the first transition state in the aqueous oxidation of the Si-Si bond of SiH2(OH)-Si(SiH3)(GeH3)2 (a cluster model of SiGe) by H2O2, 3 further explicit waters, etchant at 1 mol/L, multistep oxidation; at this point: Si-O forms and 2 H transfers by B3LYP-D4/C-PCM -> internuclear distance of the scissile Si–Si bond to the leaving group 2.388 Å, magnitude of the imaginary vibrational frequency 576 1/cm, bond-forming Si–O distance 1.898 Å, bond angle between the attacking and departing groups 93 degrees
first intermediate in the aqueous cleavage of the Si-Si bond of SiH(OH)-SiH2 in the ring SiH(OH)(SiH2)3 (a cluster model of amorphous silicon) by HF2⁻, 3 further explicit waters, etchant at 1 mol/L, associative path; at this point: adduct by B3LYP-D4/C-PCM -> internuclear distance of the scissile Si–Si bond to the leaving group 2.368 Å, interatomic distance between Si and F in the new bond 1.804 Å, angle subtended at the central atom by the added group and the leaving group 95 degrees